compound & symmetry & case & functional & remark & result \\
\hline
gas-phase ligand exchange MoHCp(CO)3 + Al(CH3)3 → Mo(CH3)Cp(CO)3 + AlH(CH3)2 & - & - & r2SCAN-D4//ωB97X-D3(BJ) & not checked against measurements & ΔH‡(298 K) relative to separated reactants on the singlet surface 165.4 kJ/mol \\
boundary diffusion of P in hcp Ru along the (11$\bar{2}$4)[1$\bar{1}$00] symmetric tilt boundary & - & - & r²SCAN & this method missed its lab check & activation energy Q for diffusion parallel to [1$\bar{1}$00], incl. any defect formation 2.51 eV; activation energy Q for diffusion parallel to [22$\bar{4}$$\bar{3}$], incl. any defect formation 2.26 eV; activation energy in the easiest direction minus the bulk value -1.36 eV; activation energy of the triple product sδD_gb minus that of bulk diffusion (easiest direction) -3.57 eV \\
amorphous In-Ga-Zn-O (In:Ga:Zn = 2:1:2) & - & O atom (bonded to 1 In and 2 Zn at 1.91 to 2.07 Å), pristine, quenched model 7 & r2SCAN with semicore states & such values missed their lab check; a learned potential made the glass & ¹⁷O C_Q 4.96 MHz \\
homogeneous gas-phase protolytic reaction between SiBr$_{4}$ and HN(CH$_{3}$)$_{2}$ producing SiBr$_{3}$N(CH$_{3}$)$_{2}$ and HBr & - & - & r2SCAN-D4//ωB97X-D3(BJ) & the same calculation in ωB97M-V missed its lab check on activation energies & ΔH‡(298 K) relative to separated reactants on the singlet surface 12.8 kJ/mol \\
an O vacancy near the interface of SiO2 on the polar faces of 4H-SiC (model 3) & - & 3.2 Å into the amorphous SiO2 from interface 1, the Si face, (0001), of 4H-SiC against SiO2, at a site bonded to 2 Si & HSE & one site in one model; a metastable level; this method missed its lab check & E$_{t}$ − E$_{v}$ (+2/+1), 4H-SiC 0.74 eV; (+2/+1) level below E$_{C}$ of 4H-SiC 2.39 eV; thermodynamic charge-state transition energy (+2/+1) measured from the valence band top of amorphous SiO$_{2}$ 3.36 eV; conduction band minimum of amorphous SiO$_{2}$ minus the (+2/+1) charge transition level 4.12 eV \\
(0001) face of beta-Si$_{3}$N$_{4}$ carrying 6.0 NH$_{2}$ sites and 6.0 NH sites per nm² & - & band of the symmetric N-H stretch of NH2 bonded to Hf (the higher in wavenumber of 2 such; one mode per cell) at the reacting site before the step N-HfCl(NH2)2* + NH3 → N-Hf(NH2)3* + HCl (earlier: HfCl4 binds at N-H and loses Cl as HCl, then NH3 replaces the grafted group's Cl with NH2, releasing HCl (twice)), slab model with a cell area of 1.5 nm² & r2SCAN+rVV10 & not checked against measurements & integrated IR absorption intensity per cell, polarised along the surface normal 1.5 km/mol \\
thermal ALD of CuAl on Al/Cu-terminated η2-CuAl(001) (axes b < c < a) from Cu(acac)2, then AlH(CH3)2 & - & doses: 10 Pa for 2 s then 100 Pa for 10 s, with 5 s purges, acac: acetylacetonate & a mean-field microkinetic model on rev-vdW-DF2 (worse than guessing on published processes) & this model missed its lab check; growth from the precursor alone may be false; the precursor already loosens a ligand as it lands; the model has no sink for the precursor's carbon, so any that stays limits growth; saturation is unsure, as dense layers rebuild the surface; by-products leave only because the model's crowding weakens their binding; the cycles deposit an excess of the co-reactant's metal, off the film's composition, with solid Al2O3 favoured; the co-reactant alone keeps depositing its own metal; not yet steady & net Al GPC at 200 °C 810 atoms/nm²; net Cu GPC at 200 °C 1.1 atoms/nm² \\
aminated monoclinic HfO2(001), with 3.8 bridging NH2 and 3.8 bridging OH per nm² & - & F atom (bonded to Si; one of 2 alike) of intact adsorbed SiF4, coverage 0.95 per nm² & r2SCAN ΔSCF on r2SCAN+rVV10 geometries & not checked against measurements; the surface is metastable, as it has a lower form & F 1s binding energy minus that of F bonded to Si in gaseous SiF$_{4}$ -4.61 eV; initial-state contribution to the F 1s core-level shift relative to F bonded to Si in gas-phase SiF$_{4}$ -2.81 eV; final-state contribution to the F 1s core-level shift relative to F bonded to Si in gas-phase SiF$_{4}$ -1.80 eV \\
amorphous In-Ga-Zn-O (In:Ga:Zn = 1:4:1) & - & 102 O atoms, pristine, quenched model 5 & r2SCAN with semicore states & such values missed their lab check; a learned potential made the glass & average magnitude of the ¹⁷O quadrupole coupling constant C_Q over all O atoms 4.69 MHz; ¹⁷O QCC C_Q (mean magnitude over the 78 oxygen atoms coordinated to 3 metal centers) 5.21 MHz; ¹⁷O QCC C_Q (mean magnitude over the 24 oxygen atoms coordinated to 4 metal centers) 3.01 MHz \\
the reaction Ir(CH2CHCH2)3* → Ir(CH2CHCH2)2(CH2CCH2)* + H* on Ir(111) precovered with 5.0 O per nm² & - & 1.61 nm² cell & harmonic transition-state theory on RPBE//rev-vdW-DF2 & any barrier to entering the layer is left out; may be too fast, as any rise to the separated fragments isn't counted & log10 of the reactive sticking coefficient at 300 °C, neglecting site blocking by the layer -10.7 \\
excess oxygen atom in a-Ta$_{36}$Si$_{14}$N$_{50}$ & - & model-averaged, half filling of the ground-state site, ideal triplet O$_{2}$ gas & r²SCAN & not checked against measurements; a most stable site has a host atom moved to another place, and a lower one may have been missed; a cell of the glass isn't fully settled; a learned potential made the glass & log10 of the gas pressure in bar at 25 °C -138.2; log10 of the gas pressure in bar at 100 °C -108.5; log10 of the gas pressure in bar at 400 °C -56.0 \\
HfN & Fm-3m & Zr migration by the vacancy mechanism, on Hf's site, paired with a vacancy of Hf & PBEsol on r2SCAN geometries & the same calculation in r2SCAN missed its lab check & activation energy for diffusion with a frozen-in vacancy concentration 4.90 eV \\
c-boron nitride & - & pair made of nitrogen-site sulfur and nitrogen-site sulfur, minimum-energy configuration at every charge state & HSE & not checked against measurements & ΔE$_{f}$ (q = 0) at a hydrostatic volume change ΔV/V$_{0}$ = -1.5% 813 meV; ΔE$_{f}$ (q = 0) at a hydrostatic volume change ΔV/V$_{0}$ = +1.5% -799 meV; ΔE$_{f}$ at -2% biaxial strain in the (001) plane, lowest-energy defect orientation, q = 0 1626 meV; ΔE$_{f}$ at +2% biaxial strain in the (001) plane, lowest-energy defect orientation, q = 0 -1741 meV; change in defect formation energy at -1% strain under uniaxial stress along [110] for charge state 0, most favorable orientation 363 meV; change in defect formation energy at +1% strain under uniaxial stress along [110] for charge state 0, most favorable orientation -464 meV \\
amorphous In-Ga-Zn-O (In:Ga:Zn = 10:1:1) & - & O atom (bonded to 4 In; 3.25 Å from the defect) at interstitial H (charge -1; as a hydroxyl; nearest metals In at 2.7 Å, In at 2.8 Å, In at 2.8 Å, In at 3.0 Å and In at 3.0 Å) & LAK on r2SCAN geometries & such values missed their lab check; a learned potential made the glass; metals trap two of the electrons, and in HSE06 such forms are almost never as stable as charge +1; includes a lasting rearrangement of the glass & ¹⁷O C_Q 3.55 MHz \\
B1 lead sulfide & - & lead-site lithium & r2SCAN+rVV10 & - & nearest-neighbour distance d$_{NN}$ of Li (neighbour: S), charge -1 2.56 angstrom; Li displacement from the ideal lattice site, charge state -1 0.51 angstrom \\
gaseous SiCpH3 & - & name: (cyclopentadienyl)silane & G0W0@ωB97X-D3(BJ)//ωB97X-D3(BJ) & not checked against measurements & ionization energy of occupied level 14, counted from the highest, degenerate levels grouped 22.5 eV; ionization energy of occupied level 15, counted from the highest, degenerate levels grouped 22.6 eV; ionization energy of occupied level 16, counted from the highest, degenerate levels grouped 26.7 eV \\
O3 adsorbed on α-quartz SiO2(0001) with 9.7 F per nm² & - & coverage 0.70 per nm², intact & rev-vdW-DF2//r2SCAN+rVV10 & not checked against measurements & adsorption energy E$_{ads}$ (negative = exothermic) -0.15 eV \\
a-InGaZnO$_{4}$ & - & Zn atom (neighbours O at 1.92, 2.00 and 2.01 Å; nearest metal Ga at 2.89 Å; 1.97 Å from the defect) at an O vacancy holding one H (charge 0; as H on metal; the missing O was bonded to 1 Ga and 2 Zn; nearest metals Zn at 1.8 Å, Ga at 1.9 Å, Zn at 2.0 Å, Zn at 2.7 Å and Zn at 3.3 Å) & HSE06 on r2SCAN geometries & not checked against measurements; a learned potential made the glass; it may ionize in a larger cell; the isotropic part lacks core polarization; this form is never the stable one in HSE06 & isotropic part of the ⁶⁷Zn hyperfine interaction 72.3 MHz; smallest-magnitude principal component of the zinc-67 hyperfine interaction 65.2 MHz; intermediate-magnitude principal component of the zinc-67 hyperfine interaction 66.9 MHz; zinc-67 principal hyperfine parameter A of largest magnitude 84.8 MHz \\
gaseous SnMe3(NSi2H6) & - & name: (disilylamido)trimethyltin & G0W0@ωB97X-D3(BJ)//ωB97X-D3(BJ) & not checked against measurements & ionization energy of occupied level 2, counted from the highest, degenerate levels grouped 10.5 eV; ionization energy of occupied level 3, counted from the highest, degenerate levels grouped 10.7 eV; ionization energy of occupied level 4, counted from the highest, degenerate levels grouped 11.1 eV; ionization energy of occupied level 5, counted from the highest, degenerate levels grouped 11.9 eV; ionization energy of occupied level 6, counted from the highest, degenerate levels grouped 12.2 eV; ionization energy of occupied level 7, counted from the highest, degenerate levels grouped 12.9 eV \\
PtBr$_{2}$(CO) + CO dissociation channel of the isolated PtBr$_{2}$(CO)$_{2}$ molecule & - & - & CCSD(T)//ωB97X-D3(BJ) & not checked against measurements & D_0 1.69 eV \\
gaseous InH3(PH3) & - & name: trihydrido(phosphine)indium & binary-encounter-Bethe (BEB) theory on G0W0 levels//ωB97X-D3(BJ) & not checked against measurements & E(σ$_{max}$) for electron-impact ionization 65 eV \\
Mg at the Mo/TaN coincidence phase boundary, (110) plane of Mo against the N-terminated (0001) plane of WC-type TaN & - & 1.05 nm² of interface per solute atom, surface cell ratio 15:14, relative rotation 0.4°, residual TaN strain 1.4% / -0.7% & r²SCAN & not checked against measurements; an idealized interface, with no sites tried inside the TaN; the fracture surfaces are metastable & E$_{seg}$^FS, solute from a bulk substitutional site in Mo to the TaN fracture surface (negative = binding) -3.24 eV \\
rutile titanium dioxide & P4$_{2}$/mnm & titanium-site osmium, charge 0, spin 1, about D2h symmetry, nucleus: O with 3 Ti at 1.95 to 1.97 Å, 4.08 Å from the atom with the most spin, mean of 8 alike & r2SCAN on HSE06 geometries & in a test radical the isotropic part was over 25% off the all-electron value & a$_{iso}$(¹⁷O) -0.36 MHz; anisotropic ¹⁷O hyperfine coupling constant b (A∥ = a + 2b) -0.31 MHz \\
gaseous Cr(CO)4(PH3) & - & name: tetracarbonyl(phosphine)chromium & ωB97X-D3(BJ) & - & largest carbon–chromium–phosphorus bond angle 177 ° \\